{"compound": "Al4O3(AsO4)2", "space_group": "R32", "system": "temperature: 300", "method": "r²SCAN+D4", "lattice thermal conductivity along c at 300 K by the Boltzmann equation in r2SCAN [W/(m K)]": 6.56}